Simulation summary

| formula | space group | case | functional | remark | result |
|---|---|---|---|---|---|
| bare RuAl(110) | - | N atom (in C11H22HfN3; bonded to 2 C and Hf, and to Ru of the surface) of reacted HfCp(NMe2)3 (split into C11H22HfN3 (on Al and Ru) and H (on Ru)), coverage 1.00 per nm² | r2SCAN ΔSCF on r2SCAN+rVV10 geometries | not checked against measurements; other products may be lower | N 1s core-level shift relative to N bonded to 2 C and Hf in gas-phase HfCp(NMe2)3, with the work function of the adsorbate-free surface added 0.27 eV; initial-state part of the N 1s shift (relative to N bonded to 2 C and Hf in gaseous HfCp(NMe2)3, after adding the adsorbate-free surface's work function) 2.38 eV; final-state (screening) part of the N 1s shift (relative to N bonded to 2 C and Hf in gaseous HfCp(NMe2)3, after adding the adsorbate-free surface's work function) -2.11 eV |
| β-silicon nitride | P63/m, No. 176 | Ge–C complex (Ge(Si)–C(N)), charge +1, on the N site with 3 Si at 1.73 Å, atom: N with 2 Si at 1.72 to 1.73 Å and 1 Ge at 1.82 Å, 1.8 Å from the defect | HSE06 ΔSCF on r2SCAN geometries | such values missed their lab check | N 1s core-level shift relative to the same site in the perfect crystal 0.50 eV; N 1s core-level shift with respect to the site-averaged pristine bulk value 0.60 eV |
| 4H-silicon carbide | - | O–N complex (O(C)–N(C)), 4H polytype, charge +1, on the C site with 4 Si at 1.89 Å, atom: N with 3 Si at 1.81 to 1.82 Å, part of the defect | HSE06 ΔSCF on r2SCAN geometries | such values missed their lab check | N 1s XPS chemical shift vs. N on the C site (q = +1) -1.30 eV |
| c-silicon | - | N–Ge complex (N(Si)–Ge(Si)), charge +1, atom: N with 3 Si at 1.97 Å and 1 Ge at 2.34 Å, part of the defect | HSE06 ΔSCF on r2SCAN geometries | such values missed their lab check; one k-point can split like atoms by about 0.3 eV | N 1s XPS chemical shift vs. N on the Si site (q = -1) 1.88 eV |